Computed values

Calculations on CeCrZrO6 (P42nm) with r2SCAN+U yield a mean Bader charge (Ce) of 2.43 e, a mean Bader charge (Cr) of 2.12 e, a mean Bader charge (Zr) of 2.67 e and a mean Bader charge (O) of -1.20 e. Calculations on Ca5Zn3 (P4/mmm) with DFT-r2SCAN yield a mean Bader charge (Ca) of 1.18 e and a mean Bader charge (Zn) of -1.96 e. With DFT-r2SCAN, we obtain for Mo2Pd3 (I4/mmm) a mean Bader charge (Mo) of 0.67 e and a mean Bader charge (Pd) of -0.45 e. Calculations on NaLa3SiS7 (P63) with DFT-r2SCAN yield a mean Bader charge (Na) of 0.82 e, a mean Bader charge (La) of 1.96 e, a mean Bader charge (Si) of 2.71 e and a mean Bader charge (S) of -1.34 e. With r2SCAN+rVV10, we obtain for SnN2Se2 (C2/m) a mean Bader charge (Sn) of 1.39 e, a mean Bader charge (N) of -0.01 e and a mean Bader charge (Se) of -0.68 e. Calculations on Ba3LaIn4 (P4/mmm) with DFT-r2SCAN yield a mean Bader charge (Ba) of 1.12 e, a mean Bader charge (La) of 1.22 e and a mean Bader charge (In) of -1.15 e. Calculations on CaCu2Si (R3m) with DFT-r2SCAN yield a mean Bader charge (Ca) of 1.40 e, a mean Bader charge (Cu) of -0.40 e and a mean Bader charge (Si) of -0.61 e. Calculations on IrPd2Sn4 (R-3m) with DFT-r2SCAN yield a mean Bader charge (Ir) of -1.04 e, a mean Bader charge (Pd) of -0.68 e and a mean Bader charge (Sn) of 0.60 e.